Sn₃S₃TeSe₂, nanosheet by PBE (remark: doubtful: the cell and its end members may not have kept one structure) -> ΔE_mix vs. isostructural 2D SnSSe and 2D SnSTe -2.489 meV atom⁻¹